crystal	system	functional	remark	result
otherwise H-terminated Si(111)	band of the Si-Si stretch of SiH bonded to two Cl and Si (mixed with the motion of the slab's own bonds; symmetric Si-Cl stretch of Cl bonded to Si; one mode per cell) at the reacting site after the step SiH2Cl2(g) → SiHCl2* + H* (at two neighbouring top atoms (bare Si and bare Si)), cell area 1.2 nm²	DFT-PBEsol	the product may have lower forms	average bond length for the stretching mode 2.343 Å
α-cristobalite SiO2(101) with a single-silanol density of 4.9 nm⁻²	band of the O-H stretch of OH bonded to Si (2 modes per cell) at the reacting site before the step O-H* + Hf(NEtMe)4 → O-Hf(NEtMe)3* + HNEtMe, cell area 1.6 nm²	rev-vdW-DF2	-	average bond length for the stretching mode 0.976 Å
amorphous HfO2 with 6.7 F per nm²	band of the antisymmetric Hf-O stretch of O bonded to three Hf (mixed with the Hf-F stretch of F bonded to Hf; skeletal bend at Hf bonded to F and five O; one mode per cell), 1.2 nm² cell	rev-vdW-DF2	one small patch, and a learned potential made the glass	average bond length for the stretching mode 1.970 Å
β-phase Si3N4 (0001) surface with areal densities of 6.0 NH2/nm² and 6.0 NH/nm²	band of the antisymmetric Si-C stretch of CH3 bonded to Si (mixed with the rock of CH3 bonded to Si; one mode per cell) at the reacting site after the step N-H* + SiMe3Cl → N-SiMe3* + HCl, cell area 1.5 nm²	r2SCAN+rVV10	the product may have lower forms	average bond length for the stretching mode 1.873 Å; bond-projected interatomic force constant in Cartesian coordinates 14.4 eV/Å²; contrib. of named motion to band 43 %
H-saturated Ge(100)-2×1 (two H per dimer, one on each Ge)	band of the symmetric C-H stretch of CH3 bonded to N (mixed with the C-H stretch of CH2 bonded to C and N; the higher in wavenumber of 2 such; one mode per cell) at the reacting site after the step Ge-H* + Hf(NEtMe)4 → Ge-Hf(NEtMe)3* + HNEtMe, cell area 1.3 nm²	r2SCAN+rVV10	the product may have lower forms	average bond length for the stretching mode 1.099 Å; bond-projected interatomic force constant in Cartesian coordinates 28.0 eV/Å²; contrib. of named motion to band 74 %
AlN(10-10) surface with each top-layer Al capped by one NH2 and each top-layer N by one H	band of the Al-N stretch of NH2 bonded to Al (mixed with the motion of the slab's own bonds; one mode per cell) at the reacting site after the step N-H* + MoO2Cl2 → N-MoO2Cl* + HCl, cell area 0.9 nm²	rev-vdW-DF2	the product may have lower forms	average bond length for the stretching mode 1.839 Å
hydroxylated α-Al2O3(0001) with a bridging OH density of 15.3 nm⁻²	band of the antisymmetric N-C stretch of CH3 bonded to N (mixed with the bend of OH bonded to two Al; rock of CH3 bonded to N; one mode per cell) at the reacting site after the step O-H* + SiMe2(NMe2)2 → O-SiMe2(NMe2)* + HNMe2, cell area 1.4 nm²	DFT-PBEsol	the product may have lower forms	average bond length for the stretching mode 1.453 Å